At the PBEsol on HSE06 geometries level, a boron–vacancy defect pair (BGa–VAs) in GaAs (charge 0, spin 1/2, about Cs symmetry, nucleus: As with 4 Ga at 2.45 to 2.46 Å, 5.87 Å from the atom with the most spin) (remark: this charge is never the stable one; the isotropic part lacks core polarization; in a test radical the isotropic part was over 25% off the all-electron value) shows a ⁷⁵As isotropic hfcc of 87.8 MHz and a ⁷⁵As anisotropic HFCC (A∥ − A_iso)/2 of 6.07 MHz.